DFT results

Compound; Space group; System; Functional; Remark; Result
rhombohedral CdNSe3; #148; -; r²SCAN+D4; doubtful: it includes the strain energy of another functional's geometry; ΔE_f 0.2 eV atom⁻¹
hexagonal TaZrB4; #191; (1+1) SL; GAM; -; ρ_0 × λ (∥ c) 9.220 10⁻¹⁶ Ω m²
LaPt2PdSi2; P-3m1; -; DFT-PBEsol; -; "elastic stiffness constant C33 183.2 GPa; elastic stiffness constant C44 55.84 GPa; direction-averaged ω_p 4.692 eV; Drude plasma frequency for light polarized in the basal plane 5.601 eV; bare c-axis plasma frequency ω_p,c 1.823 eV; bulk resistivity × MFP, directional mean 16.47 10⁻¹⁶ Ω m²"
B5P3AsSb; R3m; -; DFT-PBEsol; -; ΔE_f -0.1 eV atom⁻¹
trigonal Sn4HfS6Se4; #156; -0.75% biaxial strain parallel to (0001); HSE06+D3(BJ); -; calculated direct band gap 1.789 eV
Cd4ZnSe2Te3; R3m; -; DFT-PBEsol; -; "elastic stiffness constant C44 13.49 GPa; polycrystalline Poisson's ratio ν (Hill average) 0.352; aggregate compressional wave velocity V_P 3.368 km s⁻¹; S-wave velocity of the polycrystalline material 1.611 km s⁻¹; Debye temperature Θ_D from the average sound velocity 172.6 K"
AlGa3SnAs2Se; Cm; -; DFT-r2SCAN; -; volume 25 Å³ per atom
trigonal Hg4Cd2STe5; #156; ε = +1.5% along [1-100], all other strain components zero; SOGGA; without LO-TO splitting; maximum zone-center phonon frequency (no LO-TO splitting) 260 cm-1
L12 TiPt3; #221; -; DFT-PBEsol; without LO-TO splitting; maximum zone-center phonon frequency (no LO-TO splitting) 177 cm-1
tetragonal Ti2Hf2O; #123; +1% uniaxial strain parallel to [110]; PBEsol+DMFT; -; "largest paramagnetic-state d-shell local moment at long times 0.141 Bohr magnetons; instantaneous d-shell moment (maximum over sites) 1.601 Bohr magnetons; mass enhancement factor 1.132"
tetragonal In4AgNi; #123; -; DFT-PBEsol; -; volume 21 Å³ per atom
tetragonal CuAuPt2; #123; -; r²SCAN+D3(BJ); -; calculated band gap 0.0 eV